Simulation summary

We ran ωB97M-V//ωB97X-D3(BJ) on the gas-phase protolysis Sc(Me-amd)3 + H2O2 → Sc(Me-amd)2(OOH) + HMe-amd (HMe-amd: N,N'-dimethylacetamidine, Me-amd: N,N'-dimethylacetamidinate) (remark: this method missed its lab check on transition metals' reaction enthalpies) and found that its enthalpy change of the reaction at 298 K is -14.2 kJ/mol, its Gibbs free energy of reaction at 100 °C and 1 bar is -26.8 kJ/mol, its Gibbs free energy of reaction at 200 °C and 1 bar is -31.0 kJ/mol, its Gibbs free energy of reaction at 300 °C and 1 bar is -35.3 kJ/mol and its Gibbs free energy of reaction at 400 °C and 1 bar is -39.8 kJ/mol.
When the gas-phase ligand exchange NiCl2 + Si(CH3)3(N(CH3)2) → Ni(N(CH3)2)Cl + SiCl(CH3)3 is calculated with CCSD(T)//ωB97X-D3(BJ) (remark: not checked against measurements; a large T1 diagnostic), the enthalpy change of the reaction at 298 K is 1.4 kJ/mol.